{"formula": "monoclinic Ga2O3", "case": "N interstitial, spin state with total moment 1 μB for defect charge +4 and 0 μB for defect charge +3", "xc": "DFT-r2SCAN", "remark": "the same atoms are lower as another defect; one charge would lose its carrier to a band; such values missed their lab check", "accepting-mode phonon energy ħΩ for charge state +4, along the +4/+3 configuration coordinate [meV]": 36, "E(q = +3, Req of q = +4) − E(q = +3, Req of q = +3) [eV]": 1.90, "Huang–Rhys factor on the q = +3 potential energy surface, starting from the q = +4 structure": 38, "accepting-mode phonon energy ħΩ for charge state +3, along the +4/+3 configuration coordinate [meV]": 46, "free-to-bound emission linewidth at 0 K (electron capture in charge state +4) [eV]": 0.67}
{"formula": "reaction of surface-bound SiH4 with one bromine adatom to yield SiH3 and HBr, both adsorbed, on the Si-terminated (210) face of TiSi (b axis shortest, a axis longest)", "xc": "harmonic transition-state theory on optB88-vdW//rev-vdW-DF2", "remark": "the same calculation in rev-vdW-DF2 missed its lab check on barriers; only an estimate, as no saddle converged", "200 °C forward rate constant per site at unit coverages, log10(k/s⁻¹)": -1.4, "300 °C forward rate constant per site at unit coverages, log10(k/s⁻¹)": 1.4, "400 °C forward rate constant per site at unit coverages, log10(k/s⁻¹)": 3.3, "log10 of the reverse rate coefficient in s⁻¹ per surface site at 300 °C, for unit coverages of the reacting species": 11.8}
{"formula": "clean Ru(0001)", "case": "tetrakis(dimethylamido)hafnium adsorbed on a full inhibitor layer of acetic acid (bound by AcOH → C2H3O2* + ½ H2; 7.6 per nm²), less one molecule per cell,, 1.57 nm² periodic slab, gas held at 10 Pa", "xc": "transition-state theory on rev-vdW-DF2//r2SCAN+rVV10", "remark": "not checked against measurements; with estimated vibrations", "log10 of the equilibrium fractional coverage of the molecular (non-dissociated) precursor state at 250 °C, ignoring its reactions": -11.2}
{"formula": "electron-impact dissociative attachment of SiHFBr2 gas forming SiFBr2 and H⁻", "xc": "PBE0-D3(BJ)//ωB97X-D3(BJ)", "remark": "not checked against measurements", "thermodynamic threshold (T = 0 K) [eV]": 3.09}
{"formula": "tetragonal CaAg2Ge2", "sg": "I4/mmm", "xc": "PBEsol + Boltzmann transport", "remark": "the same calculation in r2SCAN missed its lab check", "a-axis phonon-limited resistivity at 673 K [μΩ·cm]": 31.6, "ρc(673 K), phonon-limited [μΩ·cm]": 18.0, "orientationally averaged phonon-limited resistivity at 673 K [μΩ·cm]": 25.3}
{"formula": "gaseous BF3(NHMe2)", "case": "name: (dimethylamine)trifluoroboron", "xc": "ωB97M-V//ωB97X-D3(BJ)", "remark": "not checked against measurements", "adiabatic ionisation energy (cation relaxes to weakly associated fragments) [eV]": 9.17}
{"formula": "Si3Ge:As (P-4m2, [As] = 2.5×10²⁰ cm⁻³, 2.08% of Ge sites)", "case": "ordered alloy, periodically repeated neutral dopants, lattice constants fixed at the undoped r2SCAN values, no SOC", "xc": "LAK on r2SCAN geometries", "remark": "not checked against measurements", "energy shift of the top of the valence band on doping, with the cores of the host atoms lined up [eV]": -0.015, "spectral weight retained by the valence band edge [%]": 98, "projection of the VBM state onto As [%]": 0.3, "shift of the conduction band minimum on doping, referenced to the host atomic cores [eV]": -0.058, "Bloch spectral weight of the CB edge [%]": 94, "As character at the bottom of the conduction band [%]": 3.5}
{"formula": "H-terminated GaN(0001) apart from the reaction site", "case": "reaction H2(g) + Cl* → H* + HCl(g) (exchange with a surface group; the molecule's H atom bonds to the surface group's Cl atom, and the rest of the molecule stays on the surface) at a surface Ga atom, 0.75 ML H coverage, H on an adjacent Ga, 1.05 nm² surface cell", "xc": "RPBE//r2SCAN+rVV10", "remark": "not checked against measurements", "pre-reaction adsorption energy, negative when bound [eV]": 0.02, "E(separated products) − E(separated reactants) [eV]": 0.85}
{"formula": "gas-phase reaction SnF4 + H2O → SnF3(OH) + HF", "xc": "CCSD(T)//PBE0-D3(BJ)", "remark": "not checked against measurements; the saddle lies below the separated products; the reactants first form a complex; the barrier from the reactants' complex may be much higher", "enthalpy of activation at 298 K (one step, relative to separated reactants) [kJ/mol]": -1.0}
{"formula": "diamond (C)", "case": "N interstitial, defect charge -1, concentration 1e20 cm⁻³, carrier-phonon scattering not included", "xc": "HSE06 (partly with r2SCAN force constants) + T-matrix and Boltzmann transport", "remark": "the same calculation in r2SCAN missed its lab check on dopants that give free carriers; from a small supercell, whose images affect the defect strongly", "mean inverse phonon lifetime at 4 THz from defect-induced force-constant changes alone [ns⁻¹]": 0.085, "mean inverse phonon lifetime at 6 THz from defect-induced force-constant changes alone [ns⁻¹]": 0.49, "mean inverse phonon lifetime at 8 THz from defect-induced force-constant changes alone [ns⁻¹]": 2.1, "mean inverse phonon lifetime at 12 THz from defect-induced force-constant changes alone [ns⁻¹]": 15, "mean inverse phonon lifetime at 16 THz from defect-induced force-constant changes alone [ns⁻¹]": 71, "mean inverse phonon lifetime at 24 THz from defect-induced force-constant changes alone [ns⁻¹]": 79}
{"formula": "SiHI2 on the Si-precovered (16.9 atoms nm⁻²), Si-terminated tetragonal MoSi2(112) surface", "case": "surface cell area 1.24 nm²", "xc": "rev-vdW-DF2", "remark": "the surface itself rearranges; the layer rearranges into a lower form than its reference; the layer has a lower arrangement that the search missed", "minimum Si-Si bond length between adsorbate and surface [Å]": 2.36, "maximum I-Si bond length within the adsorbate [Å]": 2.50, "d_Si–H of the adsorbed species [Å]": 1.50}
{"formula": "Rh(111) with 9.1 F per nm² on its terrace", "case": "etch step *RhF2 + *F → RhF3(g) (the Rh is an adatom, and takes F from the terrace), 0.99 nm² cell", "xc": "RPBE//r2SCAN+rVV10", "remark": "not checked against measurements; its electronic state is in doubt; r2SCAN+rVV10's magnetism here may be an artefact", "surface reaction energy before product desorption [eV]": -0.04, "reaction energy to the most stable adsorbed product state found [eV]": -0.61}
{"formula": "Au", "case": "migration of the Co(Au)–V(Au) pair, path: the lowest for long-range travel", "xc": "DFT-r2SCAN", "diffusion barrier [eV]": 0.59}
{"formula": "a-In–Ga–Zn–O with cation ratio In:Ga:Zn = 10:1:1", "case": "In atom (bonded to 6 O; 3.84 Å from the defect) at interstitial H (charge +1; as a hydroxyl; nearest metals In at 2.6 Å, In at 2.7 Å, In at 2.7 Å, Ga at 2.9 Å and In at 3.0 Å)", "xc": "LAK on r2SCAN geometries", "remark": "such values missed their lab check, which had only other elements; a learned potential made the glass", "¹¹⁵In quadrupole coupling C_Q (eQV_zz/h) [MHz]": 126}
{"formula": "WC", "sg": "P-6m2", "case": "Si migration by the vacancy mechanism, on W's site, paired with a vacancy of W, rich limits set by the pure elements or spontaneous vacancies, ignoring other compounds", "xc": "PBEsol on r2SCAN geometries", "remark": "the same calculation in r2SCAN missed its lab check; diffusion in real samples may be far faster", "activation energy for diffusion including vacancy formation in the tungsten-rich limit [eV]": 9.56, "activation energy for diffusion including vacancy formation in the carbon-rich limit [eV]": 9.07}
{"formula": "orthorhombic IrSi", "sg": "Pnma", "case": "Si excess of 0.2 at.%", "xc": "PBEsol + dilute-defect thermodynamics", "remark": "the same calculation in r2SCAN missed its lab check on diffusion in compounds; the perfect crystal would probably distort at 0 K; a lower path may exist; the crystal distorts easily, so it may depend on the cell; may not be converged with the cell's size", "Q_eff for Ir vacancy-mediated diffusion, ∥ b, 300 °C (E_f + Em) [eV]": 3.26, "Ea = E_f + Em for diffusion along [010] mediated by Si antisite-vacancy pairs at 300 °C, effective value [eV]": 2.65, "effective activation energy for divacancy-mediated diffusion along the b axis at 300 °C (formation + migration) [eV]": 4.77}